formula & space group & system & method & remark & result \\
\hline
Sc3P2 & Pnma & (010) surface, 3.7 Å film & DFT (r2SCAN) & - & average nearest-neighbor distance ⟨d$_{NN}$⟩ 2.554 Å; separation of the film's two opposite outermost atomic planes 2.646 Å; minimum nearest-neighbour distance 2.489 Å \\
BaCuSn & P$\bar{6}$m2, no. 187 & neutral Cu-on-Sn antisite, pure-element reservoirs, 24-atom supercell & DFT (PBEsol) & - & formation energy 1.63 eV \\
Ru$_2$Co$_3$ & Immm, no. 71 & (110) surface, film 8.4 angstroms in thickness & DFT (r2SCAN) & - & γ$_{surf}$ 2.30 J m-2 \\
Sc$_4$Rh$_8$TlInAl$_2$ & I4/mmm, no. 139 & - & DFT (PBEsol) & - & polycrystalline longitudinal elastic wave velocity v$_l$ 5.513 km s⁻¹; aggregate shear-wave velocity V$_S$ 2.954 km s⁻¹; Debye temperature from elastic constants 394.8 K \\
Pt$_2$Ni & I4$_1$/amd, no. 141 & (001) surface, film 17.1 angstroms in thickness & vdW-DF-C09 & - & work function φ 5.39 eV \\
InTe & C2/m & neutral Te-on-In antisite (site 3 of 3), 36-atom cell, In-rich & rVV10 & doubtful & formation energy 1.98 eV \\
Sc4AsP2S & Cmmm & - & PET-OMAD-S (machine-learned potential) & - & volume per atom 18.2 A^3/atom \\
Ca2La2AlGaS8 & Pm & - & DFT (r2SCAN) & doubtful: the cell and its end members may not have kept one structure & mixing energy relative to CaLaAlS$_4$ and CaLaGaS$_4$ in the P21/m structure 0.107 meV per atom \\